DFT results

r2SCAN-D4/SMD//B3LYP-D4 predicts that the reaction in water of the H$_2$F$_3$⁻ anion with the silicon nitride model compound Si(NH$_2$)(OH)$_2$-N(SiH$_3$)$_2$ to break the Si–N bond (plus 3 explicit H2O, etchant conc. 1 M, proceeding associatively) (remark: this method missed its lab check; in ωB97M-V/SMD it lies below a neighboring minimum, so is no barrier from that side) has a Gibbs energy of the fourth transition state relative to the separated reactants (Si-N breaks, 25 °C) of -43.4 kJ/mol.
ωB97M-V/SMD//B3LYP-D4 predicts that the first intermediate in the aqueous cleavage of the B-O bond of BF2-OSi(OH)3 (a cluster model of borosilicate glass) by HF2⁻ with NH4⁺ (3 further explicit waters, etchant at 1 mol/L, its parts already together, associative path; at this point: adduct) has a B-O Wiberg bond order (bond to the leaving group) of 0.77, an intrinsic atomic orbital charge on the central B of 1.06 e and an intrinsic atomic orbital charge on the leaving O of -0.92 e.